DFT results

Compound, Space group, System, Functional, Remark, Result
iron (Fe), "Im3̄m, no. 229", "interstitial N (Nᵢ) diffusion, FM order, N₂ atmosphere at 1 bar, ideal dilute solution model, compound phases excluded", r2SCAN + harmonic transition-state theory on rescaled RPBE geometries and vibrations, "the same calculation in RPBE missed its lab check on diffusivities; this functional tends to overestimate metals' moments; beyond the dilute limit, so only a formal value", "log10 P (permeability in atoms/m/s, T = 100 °C) 9.3; log10 P (permeability in atoms/m/s, T = 400 °C) 13.2"
Mo, Im-3m, "N migration by the interstitial mechanism, under 1 bar of N2, as if the solution stayed dilute and no compound formed", r2SCAN + harmonic transition-state theory, this method missed its lab check on diffusivities, "log10 P (permeability in atoms/m/s, T = 100 °C) -1.0; log10 P (permeability in atoms/m/s, T = 400 °C) 7.5; log10 P (permeability in atoms/m/s, T = 800 °C) 11.5"
TiAl3, I4/mmm, "Cl migration by the interstitial mechanism, in the fastest direction, within the (001) plane, under 1 bar each of HCl and H2, as if the solution stayed dilute and no compound formed", r2SCAN + harmonic transition-state theory, not checked against measurements, "log10 P (permeability in atoms/m/s, T = 100 °C) -50.0; log10 P (permeability in atoms/m/s, T = 400 °C) -20.1; log10 P (permeability in atoms/m/s, T = 800 °C) -6.2"
cobalt (Co), "P6₃/mmc, no. 194", "interstitial B (Bᵢ) diffusion, FM, fastest axis, in the (001) plane, p_B₂H₆ = p_H₂ = 1 bar, dilute approx., compound phases excluded", r2SCAN + harmonic transition-state theory on rescaled RPBE geometries and vibrations, "the same calculation in RPBE missed its lab check on diffusivities; this functional tends to overestimate metals' moments; beyond the dilute limit, so only a formal value", "log10 P (permeability in atoms/m/s, T = 400 °C) 15.6; log10 P (permeability in atoms/m/s, T = 800 °C) 20.5"
RuAl, Pm-3m, "Cl migration by the interstitial mechanism, under 1 bar of Cl2, as if the solution stayed dilute and no compound formed", PBEsol + harmonic transition-state theory on rescaled r2SCAN geometries and vibrations, "not checked against measurements; the small cell strains the saddle, raising its energy", "log10 P (permeability in atoms/m/s, T = 100 °C) -61.5; log10 P (permeability in atoms/m/s, T = 400 °C) -26.2; log10 P (permeability in atoms/m/s, T = 800 °C) -9.8"
copper dialuminide (CuAl₂), "I4/mcm, no. 140", "interstitial C (Cᵢ) diffusion, parallel to [001], where diffusion is fastest, CH₄ and H₂ partial pressures of 1 bar each, dilute-solution approximation, ignoring compound formation", RPBE + harmonic transition-state theory on rescaled r2SCAN geometries and vibrations, not checked against measurements, "log10 P (permeability in atoms/m/s, T = 100 °C) -12.0; log10 P (permeability in atoms/m/s, T = 400 °C) 5.9; log10 P (permeability in atoms/m/s, T = 800 °C) 14.4"
tantalum (Ta), "Im3̄m, no. 229", "interstitial Cl (Clᵢ) diffusion, P_Cl₂ = 1 bar, hypothetical dilute solution with compound formation suppressed", RPBE + harmonic transition-state theory on rescaled r2SCAN geometries and vibrations, not checked against measurements, "log10 P (permeability in atoms/m/s, T = 100 °C) -24.7; log10 P (permeability in atoms/m/s, T = 400 °C) -5.9; log10 P (permeability in atoms/m/s, T = 800 °C) 2.8"
zirconium (Zr), "P6₃/mmc, no. 194", "interstitial N (Nᵢ) diffusion, direction of maximum diffusivity, only weakly anisotropic, in 1 bar N₂, extrapolated from the dilute limit ignoring compound formation", r2SCAN + harmonic transition-state theory, "this method missed its lab check on diffusivities; beyond the dilute limit, so only a formal value", "log10 P (permeability in atoms/m/s, T = 100 °C) 41.2; log10 P (permeability in atoms/m/s, T = 400 °C) 31.0; log10 P (permeability in atoms/m/s, T = 800 °C) 26.3"
titanium (Ti), "P6₃/mmc, no. 194", "interstitial N (Nᵢ) diffusion, along [001], where transport is fastest, 1 bar N₂ atmosphere, treated as an ideal dilute solution without compound formation", RPBE + harmonic transition-state theory on rescaled r2SCAN geometries and vibrations, "the same calculation in r2SCAN missed its lab check on diffusivities; beyond the dilute limit, so only a formal value", "log10 P (permeability in atoms/m/s, T = 100 °C) 33.3; log10 P (permeability in atoms/m/s, T = 400 °C) 26.6; log10 P (permeability in atoms/m/s, T = 800 °C) 23.6"
trinickel silicide (Ni₃Si), "Pm3̄m, no. 221", "interstitial F (Fᵢ) diffusion, P_F₂ = 1 bar, hypothetical dilute solution with compound formation suppressed", r2SCAN+rVV10 + harmonic transition-state theory on rescaled r2SCAN geometries and vibrations, not checked against measurements, "log10 P (permeability in atoms/m/s, T = 100 °C) -19.3; log10 P (permeability in atoms/m/s, T = 400 °C) -2.4; log10 P (permeability in atoms/m/s, T = 800 °C) 5.5"
dititanium nitride (Ti₂N), "P4₂/mnm, no. 136", "interstitial F (Fᵢ) diffusion, parallel to [001], where diffusion is fastest, HF and H₂ partial pressures of 1 bar each, dilute-solution approximation, ignoring compound formation", RPBE + harmonic transition-state theory on rescaled r2SCAN geometries and vibrations, not checked against measurements, "log10 P (permeability in atoms/m/s, T = 100 °C) 7.6; log10 P (permeability in atoms/m/s, T = 400 °C) 11.9; log10 P (permeability in atoms/m/s, T = 800 °C) 14.0"
niobium (Nb), "Im3̄m, no. 229", "interstitial N (Nᵢ) diffusion, P_N₂ = 1 bar, hypothetical dilute solution with compound formation suppressed", r2SCAN+rVV10 + harmonic transition-state theory on rescaled r2SCAN geometries and vibrations, "the same calculation in r2SCAN missed its lab check on diffusivities; beyond the dilute limit, so only a formal value", "log10 P (permeability in atoms/m/s, T = 100 °C) 38.3; log10 P (permeability in atoms/m/s, T = 400 °C) 29.3; log10 P (permeability in atoms/m/s, T = 800 °C) 25.2"
iridium (Ir), "Fm3̄m, no. 225", "interstitial F (Fᵢ) diffusion, in 1 bar HF + 1 bar H₂, dilute limit assumed, compound phases excluded", RPBE + harmonic transition-state theory on rescaled r2SCAN geometries and vibrations, not checked against measurements, "log10 P (permeability in atoms/m/s, T = 100 °C) -95.6; log10 P (permeability in atoms/m/s, T = 400 °C) -44.9; log10 P (permeability in atoms/m/s, T = 800 °C) -21.4"
cobalt aluminide (CoAl), "Pm3̄m, no. 221", "interstitial S (Sᵢ) diffusion, in 1 bar H₂S + 1 bar H₂, dilute limit assumed, compound phases excluded", r2SCAN + harmonic transition-state theory, "not checked against measurements; run without spin, though r2SCAN would give the crystal moments; the small cell strains the interstitial, raising its energy; the small cell strains the saddle, raising its energy", "log10 P (permeability in atoms/m/s, T = 100 °C) -71.8; log10 P (permeability in atoms/m/s, T = 400 °C) -31.0; log10 P (permeability in atoms/m/s, T = 800 °C) -11.9"
Rh, Fm-3m, "S migration by the interstitial mechanism, under 1 bar each of H2S and H2, as if the solution stayed dilute and no compound formed", RPBE + harmonic transition-state theory on rescaled r2SCAN geometries and vibrations, "not checked against measurements; the small cell strains the saddle, raising its energy", "log10 P (permeability in atoms/m/s, T = 100 °C) -32.0; log10 P (permeability in atoms/m/s, T = 400 °C) -9.0; log10 P (permeability in atoms/m/s, T = 800 °C) 1.8"
scandium trialuminide (Al₃Sc), "Pm3̄m, no. 221", "interstitial O (Oᵢ) diffusion, P_O₂ = 1 bar, hypothetical dilute solution with compound formation suppressed", RPBE + harmonic transition-state theory on rescaled r2SCAN geometries and vibrations, "not checked against measurements; beyond the dilute limit, so only a formal value", "log10 P (permeability in atoms/m/s, T = 100 °C) 44.8; log10 P (permeability in atoms/m/s, T = 400 °C) 32.9; log10 P (permeability in atoms/m/s, T = 800 °C) 27.3"
AlOs, "Pm3̄m, no. 221", "interstitial H (Hᵢ) diffusion, H₂ pressure of 1 bar, dilute-solution approximation, neglecting tunneling and compound formation", r2SCAN+rVV10 + harmonic transition-state theory on rescaled r2SCAN geometries and vibrations, not checked against measurements, "log10 P (permeability in atoms/m/s, T = 100 °C) 8.4; log10 P (permeability in atoms/m/s, T = 400 °C) 13.3; log10 P (permeability in atoms/m/s, T = 800 °C) 15.6"
Ag, Fm-3m, "O migration by the interstitial mechanism, under 1 bar each of H2O and H2, as if the solution stayed dilute and no compound formed", r2SCAN + harmonic transition-state theory, this method missed its lab check on diffusivities, "log10 P (permeability in atoms/m/s, T = 100 °C) -18.3; log10 P (permeability in atoms/m/s, T = 400 °C) -0.9; log10 P (permeability in atoms/m/s, T = 800 °C) 7.3"
nickel monoaluminide (NiAl), "Pm3̄m, no. 221", "interstitial Cl (Clᵢ) diffusion, in 1 bar HCl + 1 bar H₂, dilute limit assumed, compound phases excluded", PBEsol + harmonic transition-state theory on rescaled r2SCAN geometries and vibrations, "not checked against measurements; the small cell strains the interstitial, raising its energy; the small cell strains the saddle, raising its energy", "log10 P (permeability in atoms/m/s, T = 100 °C) -68.8; log10 P (permeability in atoms/m/s, T = 400 °C) -30.4; log10 P (permeability in atoms/m/s, T = 800 °C) -12.5"
dinickel silicide (Ni₂Si), "Pnma, no. 62", "interstitial H (Hᵢ) diffusion, direction of maximum diffusivity [010], in H₂ at 1 bar, extrapolated from infinite dilution, quantum tunneling and compound phases not considered", r2SCAN+rVV10 + harmonic transition-state theory on rescaled r2SCAN geometries and vibrations, not checked against measurements; reaching this path from the most stable site may cost more, "log10 P (permeability in atoms/m/s, T = 100 °C) 0.2; log10 P (permeability in atoms/m/s, T = 400 °C) 8.8; log10 P (permeability in atoms/m/s, T = 800 °C) 12.8"
AlSc, "Pm3̄m, no. 221", "interstitial Cl (Clᵢ) diffusion, in 1 bar HCl + 1 bar H₂, dilute limit assumed, compound phases excluded", RPBE + harmonic transition-state theory on rescaled r2SCAN geometries and vibrations, not checked against measurements, "log10 P (permeability in atoms/m/s, T = 100 °C) -27.7; log10 P (permeability in atoms/m/s, T = 400 °C) -7.5; log10 P (permeability in atoms/m/s, T = 800 °C) 1.9"
Os, P63/mmc, "O migration by the interstitial mechanism, in the fastest direction, along [001], under 1 bar of O2, as if the solution stayed dilute and no compound formed", RPBE + harmonic transition-state theory on rescaled r2SCAN geometries and vibrations, the same calculation in r2SCAN missed its lab check on diffusivities; reaching this path from the most stable site may cost more, "log10 P (permeability in atoms/m/s, T = 100 °C) -41.2; log10 P (permeability in atoms/m/s, T = 400 °C) -15.1; log10 P (permeability in atoms/m/s, T = 800 °C) -2.9"
copper (Cu), "Fm3̄m, no. 225", "interstitial He (Heᵢ) diffusion, at 1 bar He, assuming a dilute solution and no compound formation", PBEsol + harmonic transition-state theory on rescaled r2SCAN geometries and vibrations, "not checked against measurements; rough, as the barrier is comparable to kT", "log10 P (permeability in atoms/m/s, T = 100 °C) -41.1; log10 P (permeability in atoms/m/s, T = 400 °C) -15.4; log10 P (permeability in atoms/m/s, T = 800 °C) -3.4"
ruthenium monosilicide (RuSi), "Pm3̄m, no. 221", "interstitial Cl (Clᵢ) diffusion, in 1 bar HCl + 1 bar H₂, dilute limit assumed, compound phases excluded", RPBE + harmonic transition-state theory on rescaled r2SCAN geometries and vibrations, "not checked against measurements; the small cell strains the interstitial, raising its energy; the small cell strains the saddle, raising its energy", "log10 P (permeability in atoms/m/s, T = 100 °C) -119.5; log10 P (permeability in atoms/m/s, T = 400 °C) -58.5; log10 P (permeability in atoms/m/s, T = 800 °C) -30.2"
platinum dialuminide (PtAl₂), "Fm3̄m, no. 225", "interstitial H (Hᵢ) diffusion, H₂ pressure of 1 bar, dilute-solution approximation, neglecting tunneling and compound formation", PBEsol + harmonic transition-state theory on rescaled r2SCAN geometries and vibrations, "not checked against measurements; the saddle has a very soft mode, so its vibrations are rough", "log10 P (permeability in atoms/m/s, T = 100 °C) 9.5; log10 P (permeability in atoms/m/s, T = 400 °C) 14.1; log10 P (permeability in atoms/m/s, T = 800 °C) 16.3"
titanium disilicide (TiSi₂), "Fddd, no. 70", "interstitial O (Oᵢ) diffusion, along the fastest axis [100], indexed with a shortest and c longest, H₂O and H₂ each at 1 bar, dilute limit assumed, formation of compound phases excluded", RPBE + harmonic transition-state theory on rescaled r2SCAN geometries and vibrations, not checked against measurements; reaching this path from the most stable site may cost more, "log10 P (permeability in atoms/m/s, T = 100 °C) -8.2; log10 P (permeability in atoms/m/s, T = 400 °C) 4.6; log10 P (permeability in atoms/m/s, T = 800 °C) 10.6"
AlIr, "Pm3̄m, no. 221", "interstitial S (Sᵢ) diffusion, P_S₂ = 1 bar, hypothetical dilute solution with compound formation suppressed", PBEsol + harmonic transition-state theory on rescaled r2SCAN geometries and vibrations, "not checked against measurements; the real crystal is probably full of vacancies, unlike this ideal one; the small cell strains the interstitial, raising its energy; the small cell strains the saddle, raising its energy", "log10 P (permeability in atoms/m/s, T = 100 °C) -67.6; log10 P (permeability in atoms/m/s, T = 400 °C) -29.8; log10 P (permeability in atoms/m/s, T = 800 °C) -12.2"
tantalum nitride (TaN), "P6̄2m, no. 189", "interstitial O (Oᵢ) diffusion, via kick-out of N by O, along the fastest direction [001], p(O₂) = 1 bar, assuming a dilute solution and no compound formation", PBEsol + harmonic transition-state theory on rescaled r2SCAN geometries and vibrations, "not checked against measurements; a lower path may have been missed; beyond the dilute limit, so only a formal value", "log10 P (permeability in atoms/m/s, T = 100 °C) -16.8; log10 P (permeability in atoms/m/s, T = 400 °C) -1.1; log10 P (permeability in atoms/m/s, T = 800 °C) 6.2"
nickel (Ni), "Fm3̄m, no. 225", "interstitial F (Fᵢ) diffusion, FM order, F₂ atmosphere at 1 bar, ideal dilute solution model, compound phases excluded", PBEsol + harmonic transition-state theory on rescaled RPBE geometries and vibrations, not checked against measurements, "log10 P (permeability in atoms/m/s, T = 100 °C) -13.5; log10 P (permeability in atoms/m/s, T = 400 °C) 0.7; log10 P (permeability in atoms/m/s, T = 800 °C) 7.3"
AlMo₃, "Pm3̄n, no. 223", "interstitial F (Fᵢ) diffusion, in 1 bar HF + 1 bar H₂, dilute limit assumed, compound phases excluded", PBEsol + harmonic transition-state theory on rescaled r2SCAN geometries and vibrations, not checked against measurements, "log10 P (permeability in atoms/m/s, T = 100 °C) -40.8; log10 P (permeability in atoms/m/s, T = 400 °C) -14.8; log10 P (permeability in atoms/m/s, T = 800 °C) -2.6"
titanium monosilicide (TiSi), "Pnma, no. 62", "interstitial B (Bᵢ) diffusion, parallel to [010], where diffusion is fastest, B₂H₆ and H₂ partial pressures of 1 bar each, dilute-solution approximation, ignoring compound formation", RPBE + harmonic transition-state theory on rescaled r2SCAN geometries and vibrations, "not checked against measurements; beyond the dilute limit, so only a formal value", "log10 P (permeability in atoms/m/s, T = 800 °C) 13.4"
TiAl, P4/mmm, "F migration by the interstitial mechanism, in the fastest direction, along [001], under 1 bar of F2, as if the solution stayed dilute and no compound formed", PBEsol + harmonic transition-state theory on rescaled r2SCAN geometries and vibrations, "not checked against measurements; run without spin, though r2SCAN would give the crystal moments; beyond the dilute limit, so only a formal value", "log10 P (permeability in atoms/m/s, T = 100 °C) 35.0; log10 P (permeability in atoms/m/s, T = 400 °C) 27.6; log10 P (permeability in atoms/m/s, T = 800 °C) 24.3"